According to r2SCAN+SOC, Ir$_{5}$Ru$_{4}$V$_{4}$(100) (I4/m) (9.7 Å thick film) has a density of states N(E) averaged over approximately E$_{F}$ ± 0.2 eV of 0.939 states/eV per atom. At the DFT-PBEsol level, C$_{2}$Cr$_{2}$MoNb (P4mm) shows a single-crystal elastic constant C33 of 528.4 GPa, a single-crystal elastic constant C44 of 134.0 GPa, a VRH Poisson's ratio of 0.261, a longitudinal sound speed in the polycrystalline material of 7.985 km/s, a transverse elastic wave velocity in the polycrystal of 4.543 km/s and a θ$_{D}$ from the mean sound velocity of 675.6 K. According to r2SCAN+SOC, In$_{2}$Pt(101) (I4/mcm) (10.6 Å thick film) has a work function Φ of 4.37 eV. According to DFT-r2SCAN, Al4In2PSb5 (Aem2) has a hole effective mass (harmonic mean over directions) of 0.182 m_0 and a mixing enthalpy with respect to Pmm2 In$_{6}$PSb$_{5}$ and Pmm2 Al$_{6}$PSb$_{5}$ of 2.643 meV per atom. At the r2SCAN+rVV10 level, the neutral Ag self-interstitial in AgO$_{2}$Rb (Pmmm) (32-atom supercell) shows a net magnetic moment of the simulation cell (spin only) of 0.990 μB and a largest local magnetic moment (spin contribution) of 0.084 μB. At the DFT-HSE06 level, XA-type CoFe$_{2}$Si(110) (7.8 Å thick film) shows a work function Φ of 4.72 eV. At the WC level, ordered In$_{0.2}$Al$_{0.8}$Sb(100) (I-4m2) (8.8 Å thick film) (remark: doubtful: it includes the strain energy of another functional's geometry) shows a surface energy per unit area of 0.61 J/m^2. At the DFT-r2SCAN level, a neutral Te monovacancy in Be$_{2}$CdHgTe$_{4}$ (I-4) (40-atom simulation cell, with respect to the elemental phases) shows a formation energy E$_{f}$ of 2.18 eV. According to DFT-PBEsol, the (001) surface of KTiPSe5 (C2/m) (13.1 Å film) has an electron affinity (EA) of 4.62 eV. According to DFT-PBEsol, Ga$_{2}$Mg$_{6}$N(111) (Fm-3m) (9.9 Å thick film) has a surface energy per unit area of 0.78 J/m^2. According to DFT-HSE06, MgAuF5 (P-1) has a calculated HOMO-LUMO energy gap ΔE$_{HL}$ of 4.380 eV. According to SOGGA11, a neutral Co monovacancy in CoIrW$_{2}$ (P4/mmm) (32-atom simulation cell, with respect to the elemental phases) (remark: doubtful: it includes the strain energy of another functional's geometry) has a formation energy E$_{f}$ of 2.51 eV.